Computed values

* wolframite-type magnesium tungstate [P2/c]: r2SCAN+D4 (remark: the highest polar mode's) zone-centre transverse optical phonon frequency 879 1/cm